formula  method  remark  site-to-site spread (1σ) in the (0/-1) defect level position above E_v [eV]
oxygen interstitial defect in a-In-Zn-O, In/Zn = 1/5  HSE06 (relaxed in HSE06)  a learned potential made the glass; not checked against measurements, and a related check on crystals missed  0.31